(101) surface of α-cristobalite SiO2 with 4.9 Q³ silanols per nm², reaction O-Si(OH)(OEt)2* + H2O → O-Si(OH)2(OEt)* + EtOH (co-reactant's ligand exchange; following O-H* + Si(OEt)4 → O-Si(OEt)3* + EtOH and then O-Si(OEt)3* + H2O → O-Si(OH)(OEt)2* + EtOH; the grafted Si is bonded to one O of the surface), 1.63 nm² cell by HSE06-D3(BJ)//r2SCAN+rVV10 -> slab LUMO energy relative to vacuum after the reaction step (any gaseous product removed) -1.17 eV
unpassivated Si(100) with a p(2×2) buckled-dimer reconstruction, reaction SiH3(NiPr2) → SiH3* + NiPr2* (dissociative adsorption), 1.18 nm² cell by rev-vdW-DF2//r2SCAN+rVV10 (remark: not checked against measurements; the path was followed in a higher electronic state) -> reaction energy ΔE (separated reactants → product) -2.00 eV
gaseous NbCl5(NHMe2), name: pentachloro(dimethylamine)niobium by ωB97M-V//ωB97X-D3(BJ) (remark: not checked against measurements) -> vertical ionization potential 10.61 eV, first adiabatic ionization energy (cation fragmented but still loosely held together) 8.86 eV, vertical electron affinity EA_v 2.73 eV, adiabatic EA 3.14 eV, anion vertical electron detachment energy (VEDE) 3.36 eV
Ru migration along the Σ5 (210)[001] symmetric tilt grain boundary in fcc Cu by DFT (PBEsol) (remark: the same calculation in r2SCAN missed its lab check) -> substitutional Ru energy relative to the most stable Ru site there 0.00 eV, ΔE(Ru_Cu–V_Cu) vs. the lowest-energy Ru configuration there 0.39 eV, excess energy of interstitial or interstitialcy Ru over the most favorable Ru state there 0.19 eV
a-Hf0.5Zr0.5O2/a-SiO2 stack, Si atom (bonded to 4 O at 1.58 to 1.65 Å; 3.3 Å from the defect's centre; 0.7 Å into the amorphous SiO2 from the interface) at interstitial H (charge -1; 0.5 Å into the amorphous SiO2 from the interface) in a stack by HSE06 ΔSCF (remark: atoms' shifts narrowly missed their lab check; one small model of the interface; includes a wider rearrangement of the stack; the frozen core made Si's shifts 12% too large in test molecules) -> EB − ⟨EB⟩ for Si 2p (average taken inside the amorphous SiO2 without the defect) -0.71 eV
a-InGaZnO4 with 6.9 surface OH sites per nm², band of the symmetric C-H stretch of CH2 bonded to C and Zn (one mode per cell) at the reacting site before the step O-H* + O-ZnEt* → (O)2Zn* + C2H6 (earlier: ZnEt2 binds at O-H and loses Et as C2H6), 1.2 nm² cell by DFT (PBEsol) (remark: not checked against measurements; one small patch, and a learned potential made the glass; rough, from few k-points) -> per-cell infrared absorption intensity summed over x and y in the surface plane 6.1 km/mol
layered Ruddlesden-Popper perovskite Sr5Zr4O13, stress-free, space group Cmc21, the ideal Ruddlesden-Popper cell's axes a ≤ b, single domain at 0 K and fixed strain by r2SCAN+rVV10 with PBEsol's Born charges and ε∞ (remark: not checked against measurements) -> large-signal εr (E ∥ b, ±1 MV/cm) 32.0, b-axis induced polarization at E = 1 MV/cm (stiffer bias polarity) 2.72 μC/cm2, stored energy density ∫E dP from 0 to 1 MV/cm along b, on the stiffer side of the P–E curve 1.35 J/cm³, electric-field-induced polarisation under 1 MV/cm in the more polarisable sense of the b axis 2.76 μC/cm2, b-axis energy storage density (ESD) at 1 MV/cm in the softer sense 1.38 J/cm³
wurtzite AlN in P6_3mc, complex of a C atom occupying a N lattice site and a Zr atom occupying an Al lattice site, charge 0 by r2SCAN meta-GGA (remark: such values missed their lab check) -> initial-state EB(defective) − EB(pristine) for N 1s, averaged over 3 atoms 2.5 Å from the defect center 0.09 eV, initial-state N 1s BE shift vs. pristine bulk (3-atom average, 3.9 Å from defect center, 3rd highest value of 3 site types there) -0.17 eV, mean initial-state N 1s binding energy shift from the pristine crystal for 2 atoms at 3.9 Å from the defect centre, 2nd highest in value of 3 inequivalent sets there 0.18 eV, nitrogen 1s initial-state core-level shift (CLS) in binding energy with respect to the pristine crystal, for the one atom with the highest value among 3 inequivalent types 3.9 Å from the center of the defect 0.48 eV
hydroxylated m-ZrO2(-111) slab with 4.5 bridge-bonded OH per nm² of surface, C atom (bonded to 3 H and In, and to Zr of the surface) of intact adsorbed InMe3, coverage 0.75 per nm² by r2SCAN ΔSCF on r2SCAN+rVV10 geometries (remark: not checked against measurements; a bond of the surface opens) -> C 1s core-level shift relative to C bonded to 3 H and In in gas-phase InMe3 -1.26 eV, initial-state effect on the C 1s CLBE shift, referenced to C bonded to 3 H and In in InMe3 vapor 0.07 eV, final-state contribution to the C 1s core-level shift vs. C bonded to 3 H and In in gas-phase InMe3 -1.33 eV
transition state in the aqueous oxidation of the Si-Si bond of SiH(OSiH3)2-SiH3 (a cluster model of silicon's native oxide) by H2O2 with HCl, 3 further explicit waters, etchant at 1 mol/L, its parts already together, one-step oxidation; at this point: 2 Si-O bonds form, Si-Si breaks, O-O breaks and 3 H transfers by ωB97M-V/SMD//B3LYP-D4 -> Si–Si(leaving group) Wiberg bond index 0.77, intrinsic atomic orbital partial charge on the central silicon atom 1.27 e, IAO partial charge of the leaving silicon atom 0.33 e, Wiberg bond index of the forming Si–O bond 0.47
CH2CH2I on the (111) surface of iridium precovered with 7.8 chlorine atoms per nm², 1.03 nm² cell by rev-vdW-DF2 (remark: the search may have missed a lower arrangement of the layer) -> q_ads (Bader) -0.03 e, work function change upon adsorption, ΔΦ 0.10 eV, top harmonic vibrational frequency of the adsorbed species 3124 1/cm
In2O3 (amorphous), O atom (of a hydroxyl; neighbours In at 2.17 Å (which has 6 O), In at 2.21 Å (5 O), In at 2.38 Å (6 O); H at 0.971 Å; 0.97 Å from the defect) at interstitial H (charge +1; as a hydroxyl; nearest metals In at 2.7 Å, In at 2.7 Å, In at 2.7 Å, In at 3.2 Å and In at 3.8 Å) by HSE06 on r2SCAN geometries (remark: such values missed their lab check; a learned potential made the glass; the structure isn't a minimum in HSE06) -> nuclear quadrupole coupling constant C_Q of ¹⁷O -6.18 MHz, asymmetry parameter of the nuclear quadrupole interaction 0.46
rutile GeO2, complex of a Sb atom occupying a Ge lattice site and a Ge-site vacancy, charge -2, spin 1/2, about C1 symmetry, nucleus: Ge with 6 O at 1.85 to 1.91 Å, 1.91 Å from the atom with the most spin by HSE06 hybrid DFT -> nuclear quadrupole coupling constant CQ of ⁷³Ge 14.2 MHz, nuclear quadrupole coupling asymmetry η 0.36, integrated spin magnetization in the atom's Voronoi volume -0.008 electrons, spin-up minus spin-down s occupation in the atom's PAW sphere -0.004 electrons, site-projected net spin of p character (PAW sphere) -0.008 electrons, d-orbital spin population in the atom's PAW sphere -0.001 electrons
vacant O site with 2 N occupying 2 adjacent O sites, near the amorphous Al2O3/amorphous SiO2 interface, 1.2 Å into the amorphous Al2O3 from interface 1 by HSE06 hybrid DFT (remark: one site in one model; the glass itself may hold the carrier; includes a wider rearrangement of the stack; this method missed its lab check) -> Fermi level above the amorphous Al2O3 VBM at which charge states +2 and +1 have equal formation energy 0.23 eV
amorphous indium-zinc oxide (1:2 In:Zn), Zn atom (bonded to 4 O; 2.88 Å from the defect) at an O vacancy holding one H (charge -1; as H on metal; the missing O was bonded to 2 In and 2 Zn; nearest metals Zn at 1.9 Å, In at 2.1 Å, Zn at 2.4 Å, In at 2.5 Å and Zn at 2.9 Å) by r2SCAN meta-GGA (remark: not checked against measurements; a learned potential made the glass; it may ionize in a larger cell; metals trap two of the electrons, and in HSE06 such forms are almost never as stable as charge +1; includes a lasting rearrangement of the glass; without the cell's charged background, about 0.2 eV higher per unit of positive charge; with the core hole its sign may differ) -> Zn 1s binding energy shift without final-state effects, relative to the Zn average in the defect-free film -0.12 eV, change in the atom's initial-state Zn 1s binding energy on introducing the defect 0.14 eV
surface reaction SiBr2N(CH3)2* → N(CH3)2* + SiBr2* on tetragonal MoSi2(110) (Mo/Si termination) by rev-vdW-DF2 (remark: not checked against measurements) -> reaction energy relative to isolated adsorbed species, without coadsorbate interactions -0.17 eV
unsupported (001) nanosheet comprising 6 cationic layers of antipolar Pbca-Hf0.5Zr0.5O2, indexed on a 10.0 × 5.2 × 5.1 Å cell, Hf and Zr in alternate planes, with 2 × (O replaced by NH) on each face per 53 Å² cell by r2SCAN+rVV10 (remark: not checked against measurements) -> average Bader charge per cation in cation layer 1 from each surface, both sides averaged 2.53 e, average Bader charge per cation in cation layer 2 from each surface, both sides averaged 2.64 e, average Bader charge per cation in cation layer 3 from each surface, both sides averaged 2.67 e
hafnon (HfSiO4), complex of a B atom occupying a Si lattice site and a Ti atom occupying a Hf lattice site, in its lowest form at each charge by HSE06 hybrid DFT (remark: the pair may not be bound; its two charges lie on unlike sites or axes; not checked against measurements) -> double acceptor level (-/2-) above Ev 4.30 eV, pressure coefficient of the (-1/-2) charge transition level with respect to the valence band edge 34 meV/GPa, rate of change with pressure of EC − ET for the (-1/-2) level -10 meV/GPa
unsupported (100) nanosheet of 8 cation layers taken from cubic rock-salt ZnO (Fm-3m), 2×2 cell, with 2 H2O taken up on each face per 36 Å² cell by r2SCAN+rVV10 (remark: not checked against measurements) -> mean cation–O bond length for 4-coordinate O at the surface 2.08 Å, ⟨q_Bader⟩ of surface O_4c -1.29 e, mean cation–O bond length for 5-coordinate O at the surface 2.13 Å, ⟨q_Bader⟩ of surface O_5c -1.29 e, average M–H2O bond length for surface H2O coordinated to 1 cation 2.25 Å, mean Bader charge of surface μ_1-H2O 0.01 e
Si0.5Ge0.5(001)-(2×1) at the Si in-plane lattice parameter (ε = −2.0%), otherwise clean, reaction SiHCl* → SiCl* + H* (decomposition of an adsorbed fragment; the group's H moves to a surface Si atom that is two bonds from its site) bridging the two atoms of one dimer (Si and Si), 2.36 nm² cell by HSE06-D3(BJ)//r2SCAN+rVV10 (remark: r2SCAN+rVV10 missed its lab check on barriers; one random arrangement of the alloy) -> activation energy Ea 1.36 eV, energy barrier of the reverse step 1.13 eV
monoclinic HfO2 in P21/c, Ca on Hf's site next to N on O's site, charge +1, spin 1, on the O site with 3 Hf at a mean 2.08 Å, about C1 symmetry, nucleus: Ca with 6 O at 2.14 to 2.43 Å and 1 N at 2.37 Å, part of the defect, 2.37 Å from the atom with the most spin by r2SCAN on HSE06 geometries -> quadrupole coupling constant e²qQ/h of ⁴³Ca -2.93 MHz, integrated spin magnetization in the atom's Voronoi volume 0.022 electrons
solution-phase oxidation of the Si-Si linkage of SiH3-SiH3 (a molecular cluster representing silicon) by HO2⁻ in water, 4 further explicit waters, etchant at 1 mol/L, multistep oxidation by ωB97M-V/SMD//B3LYP-D4 (remark: this method missed its lab check) -> ΔG‡(25 °C, largest rise from reactants or any earlier minimum) 59.4 kJ/mol, log10(k_Eyring/s⁻¹) per bond at 25 °C with 1 mol/L etchant 2.4, log_10 of the per-bond second-order Eyring rate constant (M⁻¹ s⁻¹) at 25 °C in the dilute limit 2.4
interstitial N atom at the Σ9 (221)[1-10] symmetric tilt boundary of CsCl-structured NiAl, one solute atom per 0.74 nm² by r2SCAN meta-GGA (remark: not checked against measurements; on the faces it's nearly two separate defects; may not be fully relaxed; the cut leaves faces that lie above the crystal's plain ones) -> Rice-Wang embrittlement energy per solute atom, signed negative for embrittlers and positive for cohesion enhancers, solute at its lowest-energy site on either fracture surface -1.05 eV, Δ(2γ_int), solute at its most stable site on either fracture surface -0.23 J m⁻², energy to transfer the solute from an interstitial site in bulk NiAl to its most stable site on either fracture surface -2.41 eV
gaseous Cr(CO)5(CNMe), name: pentacarbonyl(methyl isocyanide)chromium by binary-encounter-Bethe (BEB) theory on G0W0 levels//ωB97X-D3(BJ) (remark: not checked against measurements) -> electron collisional ionisation rate coefficient in a Maxwellian plasma with kT_e = 2 eV 9.8e-16 m³/s, electron collisional ionisation rate coefficient in a Maxwellian plasma with kT_e = 3 eV 5.6e-15 m³/s, electron collisional ionisation rate coefficient in a Maxwellian plasma with kT_e = 5 eV 3.1e-14 m³/s, electron collisional ionisation rate coefficient in a Maxwellian plasma with kT_e = 10 eV 1.6e-13 m³/s
the reaction Rh(C2H4)2(acac)* → Rh(C2H4)(acac)* + C2H4* on Rh(111) precovered with 10.2 H per nm², 1.57 nm² cell, acac: acetylacetonate by rev-vdW-DF2 (remark: this method missed its lab check on clean surfaces' barriers; DFT didn't follow the whole path) -> barrier height from the adsorbed reactant to the transition state 0.54 eV, transition-state level on the energy profile, with the gas-phase reactant as zero -1.57 eV
Ge-I, complex of a N substitutional and the O interstitial, net spin 0 μB at charge +1 and 1 μB at charge 0 by DD-r2SCAN (remark: such values missed their lab check) -> E_rel (q = +1, from the q = 0 geometry) 0.34 eV, HR factor, q = +1, starting at the q = 0 geometry 18, energy of the effective phonon mode at charge +1, 1D configuration coordinate for the +1/0 transition 19 meV, E_rel (q = 0, from the q = +1 geometry) 0.20 eV, HR factor, q = 0, starting at the q = +1 geometry 18, energy of the effective phonon mode at charge 0, 1D configuration coordinate for the +1/0 transition 11 meV
WO2Cl···SiCl4 product complex formed by gas-phase abstraction from WO2Cl2 by SiCl3, doublet by ωB97M-V//ωB97X-D3(BJ) (remark: not checked against measurements; strong spin-orbit coupling is left out) -> enthalpy relative to the separated reactants at 298 K -43.3 kJ/mol
hexagonal La2O3, C atom occupying an O lattice site, net spin 0 μB at charge +4 and 1 μB at charge +3, in a metastable form at charge +3 by HISS (remark: it has rearranged away from the named sites; one charge is never the lowest (negative U); the host also self-traps holes; such values missed their lab check) -> photoluminescence linewidth at 0 K for recombination of a valence-band hole with the defect in charge state +3 0.60 eV
oxidation of Si(OH)3-H at the Si-H bond by aqueous H2O2 in the presence of NH3, 3 further explicit waters, etchant at 1 mol/L, its parts already together, multistep oxidation by ωB97M-V/SMD//B3LYP-D4 (remark: this method missed its lab check) -> G(reactant complex) − G(separated reactants) at 25 °C 14.5 kJ/mol, G_rel of the 1st TS (forming Si–O bond, 25 °C, zero at separated reactants) 50.0 kJ/mol, ΔG of the adduct intermediate with respect to the separate reactants at 25 °C 31.3 kJ/mol, relative Gibbs energy of the post-reaction complex (25 °C, separated reactants as zero) -423.1 kJ/mol
the gas-phase dissociation IrCp(vtms) → IrCp + SiMe3(vinyl), vtms: vinyltrimethylsilane by r2SCAN-D4//ωB97X-D3(BJ) (remark: not checked against measurements) -> D_0 3.47 eV
wurtzite GaN co-doped with Li (8.33% of cation sites) and Ti (16.7% of cation sites), stress-free, one quasi-random Ga36Ti8Li4N48 cell, uniform polarization reversal through the layered hexagonal structure by r2SCAN+rVV10 (remark: this method missed its lab check; real films switch at far lower fields) -> intrinsic coercive field from max. dE/dP along the path, forward switching 26.2 MV/cm, intrinsic coercive field from max. dE/dP along the path, backward switching 27.8 MV/cm
polar orthorhombic (Pca21) ZrO2 with Y on 6.25% of the cation sites and V on 6.25% of the cation sites, stress-free, one quasi-random Zr28Y2V2O64 cell, uniform polarization reversal with the polar and spacer layers swapping roles by r2SCAN meta-GGA (remark: not checked against measurements) -> polarization reversal barrier 9.9 meV per formula unit, energy of the polarization-reversed state with respect to the starting state, for a fixed dopant arrangement 0.2 meV per formula unit, ½ΔP on switching, c-axis component 37.8 μC/cm2